Calculated properties

With PBEsol on r²SCAN+rVV10 geometries, we obtain for a freestanding (001)-oriented monoclinic ZrO2 (P21/c) thin film with a thickness of 6 cation layers (dopants in the second cation layer: 1 Sn for Zr in a bare 2×1 cell of 54 Å²) (remark: the same calculation in r2SCAN+rVV10 missed its lab check) a segregation energy from the film's middle (negative if favorable) of -0.001 eV per Sn.